Simulation summary

crystal; symmetry; system; functional; remark; result
ordered PbCdS1.5Se0.5; R-3m, no. 166; sheared by +1.2% between the [1-100] and [0001] axes; r2SCAN; -; lowest ω_opt(Γ) (< 0 if imaginary) 43.99 cm⁻¹
Ti4Ir; I4/m, no. 87; -; MACE-MPA-0 (machine-learned potential); without LO-TO splitting; top zone-centre optical mode 245 cm⁻¹
Co2NiAl3; C2/m, no. 12; biaxial ε_∥ = -1.5%, (001) plane; PBEsol; without LO-TO splitting; top zone-centre optical mode 426 cm⁻¹
Ru2Si; Fm-3m, no. 225; -; rev-vdW-DF2; without LO-TO splitting; top zone-centre optical mode 392 cm⁻¹
Mg6TiO8; Fm-3m, no. 225; -; HSE06; -; computed E_g^dir 5.500 eV
CaTlO6Br; P312, no. 149; in the CaTlO6I lattice; PBEsol; without LO-TO splitting; top zone-centre optical mode 601 cm⁻¹
SrAg4In; F-43m, no. 216; -; rSCAN; -; enthalpy of formation -0.22 eV/atom
Ca2Y2AgAuSe2Te4; Amm2, no. 38; -; PBEsol; -; lowest ω_opt(Γ) (< 0 if imaginary) 27.41 cm⁻¹
AgMgInSe3; Cm, no. 8; -; r2SCAN; -; "volumetric mass density 4.869 g/cm3; mean NN distance 2.576 Å; a 14.13 Å; cell parameter along the b axis 4.253 Å; c lattice constant 6.074 Å; cell angle beta (conventional cell) 115.2 °"
La2ZnPtO6; R-3, no. 148; -; optB86b-vdW; doubtful: it includes the strain energy of another functional's geometry; enthalpy of formation -2.43 eV/atom
Ru2ZrN; Cmmm, no. 65; -; HSE06; -; compression modulus 244 GPa
ordered Na0.5Li1.5ZrSe3; C2, no. 5; -; PBEsol; -; atomic volume 20.9 Å³ per atom
RhCu5; Cmmm, no. 65; sheared by +3.6% between the [100] and [001] axes; HSE06; -; computed band gap 0.00 eV
La2AlInO6; P21/c; -; PBEsol; -; ε(0) 23.5
LaBiO2S; I4mm; -; r2SCAN; -; ε(0) 32.5
ordered PbS0.75Se0.25Te; P3m1, no. 156; -; r²SCAN+rVV10; -; electronic DOS in a window of about ±0.4 eV centered on the Fermi energy 0.663 states/eV per atom